LDA gives TiSiN2O (Cc, no. 9) (remark: doubtful) an electron band mass of 3.61 mₑ.
PBEsol predicts that Si2COS (Cc, no. 9) has an electron band mass of 0.63 mₑ.
rev-vdW-DF2 gives Ge2NCl (Pmn21, no. 31) an electron band mass of 0.41 mₑ.
optB88-vdW predicts that a sheet of orthorhombic GeS (Pnma) (1 layer) has an electron band mass of 0.28 mₑ.